First-principles data

compound  space group  case  functional  remark  E_f [eV]
Ba₂CuHgS₄  P4/mmm, no. 123  neutral V(Hg) center, 32-atom cell, μi = μi(pure element)  DFT (PBE)  doubtful: it includes the strain energy of another functional's geometry  1.22
Sc₄AlN₅  R3̄m, no. 166  neutral V(Sc) center (site 2 of 2), 40-atom cell, μi = μi(pure element)  PET-OMat-S (machine-learned potential)  -  9.25
CdZrN₂  R3̄m, no. 166  neutral Cuᵢ center, 28-atom cell, μi = μi(pure element)  r2SCAN+rVV10  doubtful: it includes the strain energy of another functional's geometry  4.09
As₂Se₃  -  neutral V(Se) center (site 2 of 3) in a sheet, supercell size: 30 atoms, chemical potential limit: As-rich  DFT (PBE)  doubtful  1.15
Fe₂Co  R32, no. 155  neutral Fe(Co) center, supercell size: 24 atoms, chemical potential limit: Fe-rich  DFT (r2SCAN)  doubtful: it includes the strain energy of another functional's geometry  2.06
ScNbS₂Se₂  P3m1, no. 156  neutral S(Se) center (next to 3 Sc), 24-atom cell, μi = μi(pure element)  PET-OMAD-S (machine-learned potential)  doubtful: it includes the strain energy of another functional's geometry  0.04
alpha-cristobalite SiO₂  -  neutral Heᵢ center, supercell size: 24 atoms, chemical potential limit: Si-rich  DFT (LDA)  doubtful: it includes the strain energy of another functional's geometry  0.08
In₂Ga₂AlAs₅  Cm, no. 8  neutral Asᵢ center, 30-atom cell, μi = μi(pure element)  DFT (LDA)  doubtful: it includes the strain energy of another functional's geometry  2.14